{"compound": "HgZn2S2Se", "space_group": "P3m1", "system": "Tl substituting for Hg, 1 in 4", "method": "RS-DDH", "remark": "doubtful", "total magnetization of the cell [μB]": 0.500, "highest spin moment of any atom [μB]": 0.124}
{"compound": "BaTlAs", "space_group": "P3m1", "system": "Cd incorporated on the Tl sublattice, 1 out of 9", "method": "r2SCAN meta-GGA", "total magnetization of the cell [μB]": 1, "highest spin moment of any atom [μB]": 0.149}